| Compound | Case | Theory | Remark | Result |
|---|---|---|---|---|
| a-In–Ga–Zn–O with cation ratio In:Ga:Zn = 1:1:4 | hydroxyl's H at interstitial H (charge +1) | DFT (r2SCAN) | such values missed their lab check, which had only other elements; a learned potential made the glass; most sites include a lasting rearrangement of the glass | size of the quadrupole coupling C_Q of ²H, mean over the 5 sites where its O is bonded to 3 Zn 0.239 MHz |
| a-In–Ga–Zn–O with cation ratio In:Ga:Zn = 2:1:2 | H on metal at an O vacancy holding one H (charge +1) | HSE06 on r2SCAN geometries | such values missed their lab check, which had only other elements; a learned potential made the glass; some sites include a lasting rearrangement of the glass | average absolute value of C_Q(²H) across 21 sites 0.063 MHz; minimum magnitude of the ²H quadrupolar coupling constant C_Q over 21 sites 0.035 MHz; largest ²H NMR quadrupolar coupling magnitude C_Q in a set of 21 sites 0.089 MHz; 1σ spread in the magnitude of C_Q(²H) across 21 sites 0.017 MHz; size of the quadrupole coupling C_Q of ²H, mean over the 4 sites where it's bonded to 1 Ga and 1 Zn 0.076 MHz; size of the quadrupole coupling C_Q of ²H, mean over the 3 sites where it's bonded to 1 In and 1 Zn 0.063 MHz |
| a-In–Ga–Zn–O with cation ratio In:Ga:Zn = 2:3:1 | hydroxyl's H at interstitial H (charge +1) | DFT (r2SCAN) | such values missed their lab check, which had only other elements; a learned potential made the glass; some sites aren't minima in HSE06; some sites include a lasting rearrangement of the glass | size of the quadrupole coupling C_Q of ²H, mean over the 6 sites where its O is bonded to 3 In 0.237 MHz; mean abs(C_Q) for ²H over the 9 sites whose O is coordinated to 1 In + 1 Ga 0.233 MHz; mean abs(C_Q) for ²H over the 3 sites whose O is coordinated to 1 In + 2 Ga 0.218 MHz; size of the quadrupole coupling C_Q of ²H (mean over the 4 sites where its O is bonded to 1 In, 1 Ga and 1 Zn) 0.238 MHz |
| amorphous In-Ga-Zn oxide (In:Ga:Zn = 1:2:1) | H on metal at an O vacancy holding one H (charge -1; with two electrons trapped on metals) | DFT (r2SCAN) | such values missed their lab check, which had only other elements; a learned potential made the glass; some sites may ionize in a larger cell; some sites aren't minima in HSE06; some sites include a lasting rearrangement of the glass; most sites are probably less stable than at charge +1 | size of the quadrupole coupling C_Q of ²H, mean over the 5 sites where it's bonded to 1 Ga and 1 Zn 0.076 MHz; size of the quadrupole coupling C_Q of ²H, mean over the 6 sites where it's bonded to 1 In and 1 Zn 0.060 MHz |